At the RPBE + harmonic transition-state theory on rescaled rev-vdW-DF2 geometries and vibrations level, inward diffusion of H at the Mo(111) surface (the most weakly bound atom of an adsorbed layer of 15.5 H atoms/nm² (8 per cell), with the others left on the surface, from its most stable site on the surface to that up to 2.15 Å deep, no tunneling) (remark: not checked against measurements; a lower route may have been missed; rough, as the saddle is mainly a motion of other atoms) shows a log10 of the rate coefficient in 1/s at 200 °C of 3.2, a log10 of the rate coefficient in 1/s at 300 °C of 4.9 and a log10 of the rate coefficient in 1/s at 400 °C of 6.1.
At the transition-state theory on r²SCAN+rVV10 level, the reaction As-Se + H2 → As-H + H-Se of one molecule with one As-Se bond in As2Se3 in the amorphous state (a single 2.52 Å bond, picked for its low product energy, between the attacked As (bound to 3 Se) and the leaving Se (bound to 2 As, bond angle 87°)) (remark: not checked against measurements; a learned potential made the glass; may be several orders of magnitude too high; no tunnelling or back reaction) shows a common logarithm of the rate constant in s⁻¹ at T = 25 °C, given a molecule neighboring the bond of -8.8 and a base-10 logarithm of the per-bond reaction rate in s⁻¹ under equilibrium with the gas phase (p = 1 bar, T = 25 °C) of -15.0.
At the rev-vdW-DF2 + harmonic transition-state theory level, inward diffusion of O at the Ti(0001) surface (1.9 O atoms/nm², from its most stable site on the surface to that up to 2.15 Å deep) (remark: this method missed its lab check; magnetic, but relaxed without spin) shows a log10 of the rate coefficient in 1/s at 200 °C of -4.1, a log10 of the rate coefficient in 1/s at 300 °C of -1.1 and a log10 of the rate coefficient in 1/s at 400 °C of 1.0.
According to transition-state theory on r²SCAN+rVV10, the reaction Al-N + H2S → Al-SH + H-N of one molecule with one Al-N bond in AlN in the amorphous state (at one 1.81 Å bond picked for a low transition state and for a low product, with the attacked Al bonded to 4 N, and the leaving N to 4 Al at angles of 86°, 109° and 126° to the bond) (remark: not checked against measurements; a learned potential made the glass; other bonds change too; the search is unsure in glasses with a metal; the attacked bond doesn't fully break; no tunnelling or back reaction) has a common logarithm of the rate constant in s⁻¹ at T = 400 °C, given a molecule neighboring the bond of 9.2, a base-10 logarithm of the per-bond reaction rate in s⁻¹ under equilibrium with the gas phase (p = 1 bar, T = 400 °C) of -10.4, a common logarithm of the rate constant in s⁻¹ at T = 900 °C, given a molecule neighboring the bond of 10.9 and a base-10 logarithm of the per-bond reaction rate in s⁻¹ under equilibrium with the gas phase (p = 1 bar, T = 900 °C) of -4.1.
At the transition-state theory on r²SCAN+rVV10 level, the reaction Si-O + HBr → Si-Br + H-O of one molecule with one Si-O bond in Hf2Si2O5N2 in the amorphous state (at one 1.6 Å bond picked for a low transition state and for a low product, with the attacked Si bonded to 3 O and 1 N, and the leaving O to 1 Si and 1 Hf at an angle of 137° to the bond) (remark: not checked against measurements; a learned potential made the glass; other bonds change too; the search is unsure in glasses with a metal; the highest of 2 saddles; includes the molecule's move from another atom, where it may react more easily; rough, as the saddle's unstable mode wasn't resolved; the attacked bond doesn't fully break; no tunnelling or back reaction) shows a common logarithm of the rate constant in s⁻¹ at T = 400 °C, given a molecule neighboring the bond of 8.9 and a common logarithm of the rate constant in s⁻¹ at T = 900 °C, given a molecule neighboring the bond of 10.3.
At the transition-state theory on ωB97M-V//PBE0-D3(BJ) with Lindemann falloff level, the gas-phase reaction Al(CH3)I2 → AlI + CH3I (remark: this method missed its lab check on main-group rates; the program warned about an electronic state) shows a log10 of the rate coefficient in s⁻¹ at 300 °C with N2 as bath gas at 100 Pa of -21.9.
According to transition-state theory on r²SCAN+rVV10, the reaction Ta-N + CH3OH → Ta-OCH3 + H-N of one molecule with one Ta-N bond in Ta3N5 in the amorphous state (one 2.11 Å bond, chosen for its low-lying saddle point, between the attacked Ta (bonded to 6 N) and the leaving N (bonded to 4 Ta, at 95°, 119° and 148° to the bond)) (remark: not checked against measurements; a learned potential made the glass; other bonds change too; the search is unsure in glasses with a metal; the attacked bond doesn't fully break; no tunnelling or back reaction) has a common logarithm of the rate constant in s⁻¹ at T = 400 °C, given a molecule neighboring the bond of 9.3, a base-10 logarithm of the per-bond reaction rate in s⁻¹ under equilibrium with the gas phase (p = 1 bar, T = 400 °C) of -5.7, a common logarithm of the rate constant in s⁻¹ at T = 900 °C, given a molecule neighboring the bond of 11.0 and a base-10 logarithm of the per-bond reaction rate in s⁻¹ under equilibrium with the gas phase (p = 1 bar, T = 900 °C) of -1.9.
At the transition-state theory on r²SCAN+rVV10 level, the reaction Y-O + NH3 → Y-NH2 + H-O of one molecule with one Y-O bond in Y2O3 in the amorphous state (one bond chosen for a low-lying TS, d(Y–O) = 2.19 Å, ∠Y–O–Y = 113° and 124° from this bond, 6 O on the attacked Y, 3 Y on the leaving O) (remark: not checked against measurements; a learned potential made the glass; other bonds change too; the search is unsure in glasses with a metal; the attacked bond doesn't fully break; no tunnelling or back reaction) shows a common logarithm of the rate constant in s⁻¹ at T = 400 °C, given a molecule neighboring the bond of 12.1 and a common logarithm of the rate constant in s⁻¹ at T = 900 °C, given a molecule neighboring the bond of 12.6.